DFT results

clean MgO(100), Sn atom (bonded to 4 N, and to O of the surface) of intact adsorbed Sn(NMe2)4, adsorption density 0.71 nm⁻² by HSE06 ΔSCF on r2SCAN+rVV10 geometries (remark: not checked against measurements) -> core-level shift ΔE_B of Sn 3d5/2 referenced to Sn bonded to 4 N in isolated TDMASn molecules -0.51 eV
a-InGaZnO4 (6.9 OH/nm²), Sn atom (in C3H10NOSn; bonded to O, C and N, and to 2 O of the surface) of the adsorbed product of the step O-SnMe(NMe2)2* + H2O → O-SnMe(NMe2)(OH)* + HNMe2 (earlier: SnMe(NMe2)3 binds at O-H and loses NMe2 as HNMe2), adsorption density 0.86 nm⁻² by HSE06 ΔSCF on r2SCAN+rVV10 geometries (remark: not checked against measurements; one small patch, and a learned potential made the glass; the surface is metastable, as it has a lower form; the product may have lower forms) -> core-level Sn 3d5/2 binding-energy shift (relative to Sn bonded to 3 N and C in gaseous SnMe(NMe2)3) 0.22 eV